Computed values

With HSEsol+SOC, we obtain for ordered Ni2AlSi2.5Ge0.5 [P1, #1] (remark: doubtful: it includes the strain energy of another functional's geometry) an enthalpy of mixing ΔH_mix from the C2221 end members Ni2AlGe3 and Ni2AlSi3 of 4.012 meV atom⁻¹.